Calculated properties

With HSE06, we obtain for Rb2BiCl3F2 (P21/m) a theoretical least direct gap of 5.19 eV.
With r²SCAN, we obtain for scheelite-type NaO4Tc (I41/a) a theoretical least direct gap of 3.18 eV.
With HSE06, we obtain for ferroelectric LiNbO3 (R3c) a theoretical least direct gap of 5.11 eV. Measurements on LiNbO3 (R3c) find a smallest direct gap of 4.0 eV (single crystal, 298 K, direct transition).
Calculations on AlBa2BiO6 (Fm-3m) with HSE06 yield a theoretical least direct gap of 1.46 eV, a density of 7.59 g/cm³ and an energy above competing phases of 51 meV/atom.
With HSE06, we obtain for La2O(IO3)(IO4) (Pca21) a theoretical least direct gap of 2.88 eV.
Calculations on matlockite-type BrFPb with HSE06 yield a theoretical least direct gap of 3.56 eV.
With HSE06, we obtain for elpasolite F6NaRb2Sc a theoretical least direct gap of 9.53 eV.
Calculations on ILiO3Sb2 (P321) with HSE06 yield a theoretical least direct gap of 3.72 eV.
Calculations on Ge2P2Se6 (R-3) with r2SCAN+rVV10 yield a theoretical least direct gap of 1.29 eV.
Calculations on K2Ta2WO9 (P3) with HSE06 yield a theoretical least direct gap of 3.96 eV.
With HSE06, we obtain for Cl4Mg5Na4Se5 (I4/mmm) a theoretical least direct gap of 3.02 eV.
Calculations on NaO3RbSi (Cmce) with HSE06 yield a theoretical least direct gap of 4.87 eV.
Calculations on beta-NbO5P (Pnma) with HSE06 yield a theoretical least direct gap of 3.76 eV.
Calculations on Mg2O4Pt (Imma) with HSE06 yield a theoretical least direct gap of 2.90 eV.
Calculations on TiMoRu2As2 (P-4m2) with HSE06 yield a theoretical least direct gap of 1.55 eV.
Calculations on KLi2As (Pmmn) with HSE06 yield a theoretical least direct gap of 1.37 eV, a density of 2.28 g/cm³ and an energy above competing phases of -11 meV/atom.